Relaxed structures from a DFT study of a free-standing (100) film of 8 cation layers cut from rock salt (Fm-3m) MgO; 2×2 cell, with 2 HF taken up on each face per 35 Å² cell

They can include metastable forms, forms that only their symmetry keeps from distorting, and reference structures, such as a clean host or a free molecule. Many lattices were held, and may come from another functional. Learned potentials proposed many of the starting structures, and made any amorphous part.

A film (4 F, 4 H, 32 Mg and 32 O atoms), relaxed in r2SCAN+rVV10:
72
Lattice="5.9211 0 0 0 5.9211 0 0 0 34.4" pbc="T T F"
H 1.815 4.831 7.006
H 2.821 5.795 7.81
O 2.096 5.077 7.888
F 3.86 0.904 7.969
Mg 4.48 1.525 9.673
Mg 1.439 4.406 9.769
O 0 0 9.931
Mg 1.425 1.538 9.942
O 0 2.966 9.869
O 2.955 2.968 9.93
Mg 4.493 4.392 9.943
F 2.932 5.897 10.122
Mg 5.912 0.004 11.991
O 1.479 1.477 12.009
O 4.429 1.473 12.012
Mg 2.96 2.957 11.99
Mg 5.912 2.956 12.009
O 1.479 4.445 12.009
O 4.432 4.445 12.01
Mg 2.957 0.002 12.114
O 5.917 0 14.112
Mg 1.47 1.486 14.118
Mg 4.441 1.485 14.11
O 2.956 2.961 14.112
O 5.916 2.96 14.112
Mg 1.47 4.435 14.108
Mg 4.442 4.435 14.118
O 2.955 5.92 14.133
Mg 2.957 0 16.212
Mg 5.917 0 16.207
O 1.476 1.481 16.21
O 4.438 1.481 16.208
Mg 2.957 2.96 16.208
Mg 5.917 2.96 16.212
O 1.475 4.44 16.209
O 4.438 4.44 16.21
O 2.959 0.001 18.304
O 5.917 0.001 18.302
Mg 1.477 1.481 18.306
Mg 4.438 1.481 18.301
O 2.959 2.959 18.304
O 5.917 2.96 18.304
Mg 1.477 4.441 18.3
Mg 4.438 4.441 18.305
Mg 2.962 0.003 20.399
Mg 5.914 0.002 20.398
O 1.474 1.481 20.4
O 4.441 1.481 20.403
Mg 2.962 2.958 20.401
Mg 5.914 2.959 20.398
O 1.475 4.441 20.381
O 4.44 4.441 20.399
Mg 1.465 4.445 22.415
Mg 1.46 1.476 22.512
Mg 4.458 1.477 22.494
O 0.006 2.975 22.52
O 2.947 2.971 22.485
Mg 4.45 4.445 22.524
O 0.005 5.908 22.512
O 2.949 5.912 22.486
O 1.513 1.481 24.55
F 1.529 4.442 24.488
Mg 3.003 0.064 24.557
O 4.419 1.486 24.58
Mg 3 2.899 24.553
O 4.371 4.437 24.588
Mg 5.859 2.894 24.719
Mg 5.851 0.074 24.804
O 0.435 3.262 26.647
F 0.259 5.705 26.639
H 0.318 4.253 26.857
H 0.216 2.703 27.394
